Relaxed structures from a DFT study of the reaction CH2CHCHCH2* → CH2CHCCH2* + H* on Rh(211) precovered with 5.6 O per nm²

They can include metastable forms and reference structures, such as a clean host or a free molecule. Learned potentials proposed many of the starting structures, and made any amorphous part.

A slab (O6Rh72), relaxed in rev-vdW-DF2 with the first 36 atoms held:
78
Lattice="10.4379 0 0 -2.0876 10.227 0 0 0 25" pbc="T T F"
Rh 9.394 0.852 6
Rh 7.307 2.557 6
Rh 5.219 4.261 6
Rh 3.131 5.966 6
Rh 1.044 7.67 6
Rh -1.044 9.375 6
Rh 3.479 0 6.778
Rh 1.392 1.704 6.778
Rh -0.696 3.409 6.778
Rh 7.654 5.114 6.778
Rh 5.567 6.818 6.778
Rh 3.479 8.523 6.778
Rh 5.915 0.852 7.556
Rh 3.827 2.557 7.556
Rh 1.74 4.261 7.556
Rh -0.348 5.966 7.556
Rh 8.002 7.67 7.556
Rh 5.915 9.375 7.556
Rh 0 0 8.334
Rh 8.35 1.704 8.334
Rh 6.263 3.409 8.334
Rh 4.175 5.114 8.334
Rh 2.088 6.818 8.334
Rh 0 8.523 8.334
Rh 2.436 0.852 9.112
Rh 0.348 2.557 9.112
Rh 8.698 4.261 9.112
Rh 6.611 5.966 9.112
Rh 4.523 7.67 9.112
Rh 2.436 9.375 9.112
Rh 6.959 0 9.89
Rh 4.871 1.704 9.89
Rh 2.783 3.409 9.89
Rh 0.696 5.114 9.89
Rh -1.392 6.818 9.89
Rh 6.959 8.523 9.89
Rh 9.391 0.857 10.634
Rh 7.3 2.554 10.65
Rh 5.213 4.254 10.644
Rh -1.052 9.359 10.63
Rh 3.126 5.968 10.657
Rh 1.032 7.66 10.696
Rh 1.388 1.693 11.423
Rh 9.731 3.394 11.426
Rh 7.647 5.106 11.393
Rh 5.552 6.818 11.418
Rh 3.467 8.517 11.426
Rh 1.376 10.202 11.412
Rh 5.932 0.842 12.173
Rh 3.827 2.575 12.157
Rh 1.747 4.279 12.162
Rh -0.337 5.94 12.174
Rh 7.979 7.657 12.18
Rh 5.918 9.371 12.169
Rh -0.007 0.052 12.937
Rh 8.357 1.701 13.013
Rh 6.246 3.395 13.048
Rh 4.196 5.097 13.024
Rh -0.094 8.526 13.049
Rh 2.053 6.762 13.105
Rh 2.462 0.855 13.738
Rh 0.342 2.481 13.748
Rh 8.611 4.173 13.741
Rh 6.573 5.911 13.681
Rh 4.559 7.629 13.838
Rh 2.399 9.369 13.884
Rh 4.876 1.69 14.41
Rh 2.837 3.428 14.441
Rh 7.012 0.107 14.471
Rh 0.64 5.015 14.549
Rh 9.04 6.716 14.585
Rh 7.16 8.585 14.58
O 2.767 7.607 14.721
O -1.293 8.626 14.79
O 3.636 0.344 15.264
O 1.164 3.277 15.406
O 9.241 4.992 15.417
O 5.419 8.702 15.383
